First-principles data

an O vacancy with added H near the interface of amorphous Al2O3 on bixbyite In2O3(001), 2.4 Å into the bixbyite In2O3 from interface 1 by r2SCAN meta-GGA (remark: one site in one model; the passivant doesn't stay bonded at the defect; its depth differs with its charge; the same calculation in HSE06 missed its lab check) => charge-transition level (+3/+1) above the valence band edge of bixbyite In₂O₃ 1.64 eV